Simulation summary

Task: estimate the DD-PBE0 on HSE06 geometries result for interstitial Ta in monoclinic HfO2 in P21/c (charge +2, spin 1/2, about C1 symmetry, nucleus: Hf with 7 O at 2.11 to 2.24 Å and 1 Ta at 2.76 Å, 2.76 Å from the atom with the most spin).
Answer: net spin on the atom (in its Voronoi cell) 0.176 electrons

Task: estimate the ωB97M-V//ωB97X-D3(BJ) result for the gas-phase dissociative electron attachment e⁻ + GeMe2Et → GeMe2⁻ + C2H5 (remark: not checked against measurements).
Answer: thermochemical threshold energy at 0 K 1.37 eV

Task: estimate the PBEsol on r2SCAN geometries result for the mean line of the regular O atoms 3 to 5.5 Å from the metal in the amorphous Al2O3 in a stack of a-Al2O3 with Ru(0001) top and bottom electrodes (remark: one small model of the interface; the stack has a lower, rebuilt form).
Answer: standard deviation over atoms of the initial-state O 1s shift 0.38 eV

Task: estimate the PBEsol ΔSCF on r2SCAN+rVV10 geometries result for a C atom (bonded to H, 2 C and Te; one of 2 alike) of gaseous diisopropyltellurium (Te(iPr)2) (isolated molecule) (remark: its lab check passed, but lacked some of these elements).
Answer: core-level C 1s binding energy (from the vacuum level, calibrated to one measured line) 290.59 eV and core-level C 1s binding-energy shift (relative to C bonded to 4 H in gaseous CH4) -0.25 eV